DFT results

Formula & Case & Functional & Remark & Result \\
\hline
fluorinated wurtzite ZnO (10-10) surface with an F coverage of 11.9 nm⁻² & ligand transfer F* + B(OCH3)3 → OCH3* + BF(OCH3)2, which hands OCH3 to a top Zn atom (originally bonded to 4 F and 1 O), 1.34 nm² cell & r2SCAN+rVV10 & the saddle covers only a later part of the step; the surface is metastable, as it has a lower form & zero-point vibrational energy correction to the TS energy, with separated reactants as the zero of energy 0.01 eV \\
H-terminated Si(111) & reaction Cl(g) + H* → HCl(g) (abstraction by a radical) at a surface Si atom, 1.15 nm² cell & r2SCAN+rVV10 & a state is metallic, and so sensitive to the k-mesh; other bonds change too & ZPE(TS) − ZPE(separated reactants) -0.06 eV \\
borophosphosilicate glass with three B and two P to 14 Si (modelled as Si28B6P4O75) & reaction P=O + H2 → P(H)-OH of one molecule with one P=O bond, at one 1.46 Å bond picked for a low transition state, with the attacked P bonded to O at 1.46, O at 1.56, O at 1.57 and O at 1.58 Å, and the double bond's O to 1 P & r2SCAN+rVV10 & the glass is a bond-switching model; other bonds change too; the highest of 2 saddles & ZPE correction to the TS energy (relative to the gas-phase molecule and the empty glass) 0.17 eV \\
hydroxylated cubic bixbyite In2O3(111) with 3.4 bridging OH groups per nm² & reaction O-InMe2* + OH → O-InMe(OH)* + Me (ligand's substitution by a radical; following O-H* + InMe3 → O-InMe2* + CH4; the grafted In is bonded to one O and one OH of the surface), 1.78 nm² cell & r2SCAN+rVV10 & - & ZPE correction to the apparent activation barrier, measured from the separated reactants 0.05 eV \\